Computed values

monoclinic HfO₂(001) slab supported on non-crystalline SiO₂, O vacancy (charge 0; 2.0 Å into the amorphous SiO2 from the interface; nearest its centre are Si at 1.4 Å, Si at 1.6 Å and O at 2.3 Å) in a stack | PBEsol on HSE06 geometries (remark: atoms' shifts narrowly missed their lab check; one small model of the interface) | initial-state Si 2p binding-energy shift caused by the defect (one atom 3.4 Å from the defect's centre) -0.22 eV | initial-state Si 2p binding-energy shift caused by the defect (one atom 3.6 Å from the defect's centre) 0.00 eV | initial-state Si 2p binding-energy shift caused by the defect (one atom 3.7 Å from the defect's centre) -0.22 eV | initial-state Si 2p binding-energy shift caused by the defect (one atom 4.0 Å from the defect's centre) -0.08 eV | initial-state O 1s binding-energy shift caused by the defect (one atom 4.0 Å from the defect's centre) -0.21 eV
SiO₂ (nitrided) on SiC (4H polytype, (11-20) plane), interstitial H (charge +1; 7.3 Å into the 4H-SiC from the interface; nearest its centre are H at 0.0 Å, C at 1.1 Å and Si at 1.9 Å) in a stack | PBEsol on HSE06 geometries (remark: atoms' shifts narrowly missed their lab check; one small model of the interface) | initial-state Si 2p binding-energy shift caused by the defect (one atom 2.5 Å from the defect's centre) 0.46 eV | initial-state Si 2p binding-energy shift caused by the defect (mean over 2 atoms 2.8 Å from the defect's centre) 0.40 eV | initial-state C 1s binding-energy shift caused by the defect (one atom 2.8 Å from the defect's centre) 0.43 eV | initial-state C 1s binding-energy shift caused by the defect (one atom 2.9 Å from the defect's centre) 0.42 eV | initial-state Si 2p binding-energy shift caused by the defect (one atom 3.0 Å from the defect's centre) 0.97 eV | initial-state C 1s binding-energy shift caused by the defect (mean over 2 atoms 3.1 Å from the defect's centre) 0.49 eV
Hf₀.₅Zr₀.₅O₂/SiO₂ gate stack on Si(001), Si dangling bond (backed by two Si and one O) (charge -1; 0.1 Å into the Si from the Si/SiO2 interface at the channel's lower face; nearest its centre are Si at 0.0 Å, O at 1.7 Å and Si at 2.4 Å) in a stack | PBEsol on HSE06 geometries (remark: atoms' shifts narrowly missed their lab check; one small model of the interface) | initial-state Si 2p binding-energy shift caused by the defect (one atom 0.0 Å from the defect's centre) -1.04 eV | initial-state O 1s binding-energy shift caused by the defect (one atom 1.7 Å from the defect's centre) -0.68 eV | initial-state Si 2p binding-energy shift caused by the defect (mean over 2 atoms 2.4 Å from the defect's centre) -0.48 eV | initial-state Si 2p binding-energy shift caused by the defect (one atom 3.3 Å from the defect's centre) -0.38 eV | initial-state Si 2p binding-energy shift caused by the defect (mean over 2 atoms 3.9 Å from the defect's centre) -0.31 eV | initial-state O 1s binding-energy shift caused by the defect (one atom 4.0 Å from the defect's centre, the lower in value of 2 sorts there) -0.18 eV